First-principles data

Crystal; Symmetry; System; Method; Remark; Result; observed
orthorhombic La₂Pt₉In; Cmmm, No. 65; -; r2SCAN; -; "N_5d(E_F) of La in states/(eV·La atom) 0.33; N_4f(E_F) of La in states/(eV·La atom) 0.053; N_5d(E_F) of Pt in states/(eV·Pt atom) 0.44; N_5s(E_F) of In in states/(eV·In atom) 0.061; N_5p(E_F) of In in states/(eV·In atom) 0.35"; -
triclinic K₂RaBr₆; P-1, No. 2; -; HSE06; -; calculated electronic band gap 3.05 eV; -
tetragonal Sc₉In₂Ga; P4/mmm, No. 123; -; r2SCAN; -; interstitial electron count per f.u. 0.32; -
rhombohedral Sc₅Al₂; R-3m, No. 166; -; r2SCAN; -; "ε_2^inter(0.5 eV) 59; ε_2^inter(0.75 eV) 42; ε_2^inter(1 eV) 37; ε_2^inter(1.25 eV) 25; ε_2^inter(1.5 eV) 21; ε_2^inter(2 eV) 22"; -
ScHf7; Immm; -; r2SCAN; -; "plasma energy 2.25 eV; root-mean-square Fermi velocity 3.20 ×10⁵ m/s; interconnect figure of merit ρλ 32.8 ×10⁻¹⁶ Ω m²; ħω_p,min 2.14 eV; largest intraband plasma frequency 2.35 eV; ρλ product along the best axis 31.0 ×10⁻¹⁶ Ω m²"; -
Sr2PtInO6; Fm-3m; -; r2SCAN; -; formation enthalpy -1.91 eV/atom; -
orthorhombic ScPdAl₄; Cmcm, No. 63; -; r2SCAN; -; "average Sc Bader charge 1.48 e; average Pd Bader charge -3.72 e; average Al Bader charge 0.56 e"; -
monoclinic Li₄Ca₃Mn₂N₆; C2/m, No. 12; -; r2SCAN; -; "effective mass of electrons at an angle of 2° to [10−1] 0.44 m₀; m_e* along b 4.2 m₀; effective mass of electrons at an angle of 4° to [101] 11 m₀"; -
NaMnVSe3; P21/m; -; r2SCAN shifted to the HSE06 gap; -; "calculated absorption threshold measured from the band-gap energy 0.36 eV; energy at which direct absorption first reaches 10 per micrometre 1.15 eV; direct absorption coefficient at 589 nm 14 per μm; ideal solar cell efficiency η (thickness L = 0.5 μm, direct absorption) 6.7 %"; -
YbU(BO3)2; R-3; -; r2SCAN+U; -; total magnetic moment per atom 0.20 μ_B/atom; -
monoclinic Nb₆O₁₃; C2/m, No. 12; -; r2SCAN; -; "C44 44.3 GPa; C55 50.7 GPa; C66 42.5 GPa; C15 -3.0 GPa; C25 4.6 GPa; C35 -5.9 GPa"; -
tetragonal Cs₂Hg₆S₇; P4₂nm, No. 102; -; r2SCAN+rVV10; -; "calculated E_g (direct) 0.97 eV; calculated band gap including spin-orbit coupling 0.96 eV"; band gap = 1.63 eV (tetragonal), band gap = 1.61 eV
orthorhombic Ba₂ZnZrTe₅; Cmc2₁, No. 36; -; r2SCAN+rVV10 shifted to the HSE06 gap; -; "calculated absorption threshold measured from the band-gap energy 0.27 eV; energy at which direct absorption first reaches 10 per micrometre 1.96 eV; direct absorption coefficient at 589 nm 22 per μm; ideal solar cell efficiency η (thickness L = 0.5 μm, direct absorption) 18.7 %"; -
monoclinic CaCuP₂O₇; P2₁/c, No. 14; -; r2SCAN; -; C46 -13.9 GPa; -
tetragonal Bi₂Cu₂ScO₄Se₂; I4/mmm, No. 139; -; r2SCAN+rVV10; metallic, and in good metals electrons carry most of the heat; "bulk-to-shear modulus ratio 1.83; speed of sound (longitudinal) 4.28 km/s; transverse speed of sound 2.41 km/s; Debye sound velocity v_D 2.68 km/s; Debye temperature 317 K; minimum lattice thermal conductivity κ_min 0.80 W/m·K"; -
orthorhombic Sr₄Zr₃O₁₀; Pbca, No. 61; -; r2SCAN; -; energy offset between the first and second valence bands 0.00 eV; -
tetragonal Li₅La₅Si₄N₁₂; P-4b2, No. 117; -; r2SCAN; -; "electron mass m* in the basal (ab) plane 2.9 m₀; effective electron mass in the c direction 0.81 m₀"; -
monoclinic BaIr₂As₂; C2/c, No. 15; 193Ir Mössbauer spectrum; r2SCAN; -; Ir isomer shift relative to Ir metal -0.36 mm/s; -
Mg3ZnS4; P-43m; -; GW (G0W0 from r2SCAN); -; calculated electronic band gap 4.94 eV; -
PbTe; P63/mmc; -; r2SCAN+rVV10; -; "Pb 6s electron count per atom (filled states) 1.9; lead 6s band centre (filled states only, valence band top at zero) -7.77 eV; Pb 6p electron count per atom (filled states) 1.8; Te 5s electron count per atom (filled states) 1.8; tellurium 5s band centre (filled states only, valence band top at zero) -10.77 eV; Te 5p electron count per atom (filled states) 4.4"; -
monoclinic TlCoVCl₆; C2, No. 5; -; r2SCAN+U+rVV10; -; "electron effective mass m_n* (density of states) 8.1 m₀; CB effective density of states at 300 K 5.7e+20 cm^-3; E(next same-spin CB) − E(lowest CB) 1.13 eV; effective mass of holes 9.3 m₀; effective hole mass for density of states calculations 9.0 m₀; N_v at 300 K 6.7e+20 cm^-3"; -
monoclinic C₁₂H₁₉NO₇; P2₁, No. 4; -; r2SCAN+rVV10; -; "Bader volume averaged over C sites 6.9 Å³; Bader volume averaged over H sites 5.9 Å³; Bader volume averaged over O sites 14.9 Å³; Bader volume averaged over N sites 12.9 Å³"; -
monoclinic (VO)₂F₄·3H₂O; C2/c, No. 15; -; r2SCAN+U+rVV10; -; "energy above the hull (EAH) 0.0 meV/atom; theoretical density 2.80 g/cc"; -
rhombohedral MnPaF₆; R-3, No. 148; -; r2SCAN+U; -; "manganese site moment 4.27 μ_B; protactinium site moment 0.82 μ_B"; -